DFT results

| compound | symmetry | case | method | result |
|---|---|---|---|---|
| BaLaNi₂As₂ | P3̄m1 | - | PBEsol+DMFT | largest screened d-shell local moment in the paramagnetic phase 0.102 Bohr magnetons; maximum instantaneous local moment of a d shell 0.969 Bohr magnetons; quasiparticle mass enhancement factor m*/mb 1.364 |
| CoNi₅S₈ | F4̄3m | Se_{S} (next to 4 Ni), 12.5% Se-doped | PBEsol+DMFT | largest screened d-shell local moment in the paramagnetic phase 0.273 Bohr magnetons; maximum instantaneous local moment of a d shell 1.557 Bohr magnetons |